Q: What does DFT-HSE06 give for the tetragonal CrRh2Co (100) surface (space group I4/mmm) (film thickness 5.6 Å)?
A: The density of states within about 0.2 eV of the Fermi energy is 0.560 states/eV per atom, the spin polarization near the Fermi level is 33.00 % and the maximum spin magnetic moment on a single atom is 3.717 μB.

Task: estimate the DFT-HSE06 result for tetragonal Ti8Co7Ir (space group I4/mmm).
Answer: calculated bandgap 0.0 eV

Task: estimate the r²SCAN+SOC result for As replacing Nb in A15 Nb3Te (As doping level: 2.08%).
Answer: density of states within about 0.4 eV of the Fermi energy 0.524 states/eV per atom

Task: estimate the DFT-PBEsol result for a (101)-oriented film of NiCuIn4 (≈7-Å-thick layer, film plane {111} in the underlying cubic frame, outermost In exchanged for Au).
Answer: mean nearest-neighbor separation 2.549 Å, thickness d from the bottommost to the topmost atom 4.237 Å and nearest-neighbor distance between a substituted site and the rest of the film 2.529 Å

Task: estimate the DFT-HSE06 result for the rhombohedral Ti3MoC3N (11-20) surface (space group R3m) (film thickness 7.6 Å) (remark: doubtful: it includes the strain energy of another functional's geometry).
Answer: surface energy per unit area 3.3 J m-2

Task: estimate the DFT-r2SCAN result for the cubic TiPdZn2 (110) surface (space group F-43m) (film thickness 8.6 Å).
Answer: density of states within about 0.2 eV of the Fermi energy 0.541 states/eV per atom

Task: estimate the DFT-HSE06 result for the tetragonal Ir2Co3 (110) surface (space group I4/mmm) (film thickness 3.7 Å).
Answer: density of states within about 0.2 eV of the Fermi energy 0.380 states/eV per atom, spin polarization near the Fermi level -8.53 % and maximum spin magnetic moment on a single atom 2.198 μB

Task: estimate the DFT-PBEsol result for the (001) surface of Pt8PdAl2 (space group C2/m) (11.9 Å film).
Answer: density of states within about 0.2 eV of the Fermi energy 0.867 states/eV per atom